First-principles data

We ran LAK on a Nb dopant on a Ti site (NbTi) (site 1 of 3) in ordered Hf0.25Ti0.75O2 [Cm] (doped with 16.7% niobium) (remark: doubtful: the moment doesn't fit the electron count, so bands are partly filled on this k-mesh) and found that its total magnetic moment per cell is 0.600 μB and its largest atomic spin magnetic moment is 0.153 μB.
When a neutral N interstitial in In4AlGaN6 [Cm] (36-atom cell) is calculated with r²SCAN, the total magnetic moment per cell is 1.074 μB and the largest atomic spin magnetic moment is 0.279 μB.
When a Nb dopant on a Ti site (NbTi) in rutile TiO2 [P4_2/mnm] (sublattice concentration 1/8) is calculated with GGA-PBE (remark: doubtful), the total magnetic moment per cell is 0.336 μB and the largest atomic spin magnetic moment is 0.055 μB.
We ran AM05 on a neutral Hf-site vacancy (VHf) in HfNiGe [I-4m2] (biaxially strained by +2% in the (001) plane (ordered-cell indices), supercell of 24 atoms) (remark: doubtful) and found that its total magnetic moment per cell is 0.424 μB and its largest atomic spin magnetic moment is 0.064 μB.
We ran r²SCAN on a Sn dopant on an As site (SnAs) in Cs2SiAs2 [Ibam] (doped with 25% tin) and found that its total magnetic moment per cell is 1 μB and its largest atomic spin magnetic moment is 0.198 μB.
When a neutral O vacancy (site 4 of 6) in Hf2ZrMoO8 [Amm2] (24-atom cell) is calculated with revTPSS, the total magnetic moment per cell is 6 μB and the largest atomic spin magnetic moment is 2.549 μB.
We ran PBE+D3(BJ) on a Ge dopant on a Ga site (GeGa) (next to 1 Ga and 3 Se) in InGa3Te2Se2 [P3m1] (sublattice concentration 1/12) (remark: doubtful: the moment doesn't fit the electron count, so bands are partly filled on this k-mesh) and found that its total magnetic moment per cell is 0.742 μB and its largest atomic spin magnetic moment is 0.080 μB.
When a B dopant on a C site (BC) in beta-K2CO3 [C2/c] (doped with 8.33% boron) is calculated with DFT-LDA, the total magnetic moment per cell is 0.997 μB and the largest atomic spin magnetic moment is 0.334 μB.